Simulation summary

According to RPBE//r2SCAN+rVV10, the reaction Sn* + 4 F* + Zn(C2H5)2(g) → Sn vacancy + SnF3(C2H5)(g) + ZnF(C2H5)(g) at a top Sn atom (originally bonded to 6 F) on SnF4(001) slab (surface area of 1.65 nm² per cell) (remark: r2SCAN+rVV10 missed its lab check on which materials etch) has an overall reaction energy per atom removed of 0.46 eV. According to r2SCAN+rVV10, the reaction Zr* + 4 F* + 2 Hhfac(g) → Zr vacancy + ZrF2(hfac)2(g) + 2 HF(g) at a top Zr atom (originally bonded to 6 F; already out on the surface, 6.4 Å from its lattice site) on fluorinated m-ZrO2(-111), F areal density 18.0 × 10¹⁴ cm⁻² (rebuilt surface structure, A_cell = 1.33 nm²) (remark: this method missed its lab check on which materials etch; the last uptake includes an O atom's return to its site; the surface has many rebuilt forms, and lower ones may exist; the surface is metastable, as it has a lower form) has an overall reaction energy per atom removed of 2.11 eV. At the ωB97M-V//r2SCAN+rVV10 level, the reaction Ga* + 3 F* + 3 HBr(g) → Ga vacancy + GaBr3(g) + 3 HF(g) at a top Ga atom (originally bonded to 6 F) on sixfold-coordinated site on GaF3(01-12) (surface area of 2.01 nm² per cell) (remark: r2SCAN+rVV10 missed its lab check on which materials etch) shows an overall reaction energy per atom removed of 2.80 eV. According to RPBE//r2SCAN+rVV10, the reaction Al* + 3 F* + 2 CH3CN(g) → AlF3(CH3CN)2(g) at the added Al atom (originally bonded to 5 F) on α-AlF3 (01-12) surface with one additional AlF3 unit on it (surface area of 1.92 nm² per cell) (remark: not checked against measurements) has an overall reaction energy per atom removed of 0.50 eV.